Crystal & Space group & Functional & Result \\
\hline
Rb$_{2}$MnP$_{2}$S$_{6}$ & P2$_{1}$/c & r2SCAN+rVV10 & Rb-projected mean phonon frequency 62 cm⁻¹; Mn-projected mean phonon frequency 131 cm⁻¹; P-projected mean phonon frequency 416 cm⁻¹; S-projected mean phonon frequency 229 cm⁻¹ \\
defect chalcopyrite HgGa$_{2}$Se$_{4}$ & - & r2SCAN+rVV10 & Hg-projected mean phonon frequency 63 cm⁻¹; Ga-projected mean phonon frequency 176 cm⁻¹; Se-projected mean phonon frequency 152 cm⁻¹ \\